With transition-state theory on optB88-vdW//r2SCAN+rVV10 (no better than guessing on published processes), we obtain for the initial uptake of (cyclopentadienyl)tris(dimethylamido)hafnium after the inhibitor bis(dimethylamino)dimethylsilane (100 Pa; a full layer wherever it stays) on bare Cu(111) vs. a-SiO2 (4.1 OH/nm²) (P_prec = 10 Pa) (remark: r2SCAN+rVV10 missed its lab check on sticking probabilities; first steps on ideal surfaces, not a film's selectivity; one patch of a glass that a learned potential made; the slab has a lower form; this approach missed its lab check on selectivity; uptake on Cu(111) may be too high; uptake on SiO2 is rough) a log10 of the uptake rate ratio of Cu(111) to SiO2 at 150 °C of 6.4, a log10 of the uptake rate ratio of Cu(111) to SiO2 at 250 °C of 6.3 and a log10 of the uptake rate ratio of Cu(111) to SiO2 at 350 °C of 5.8.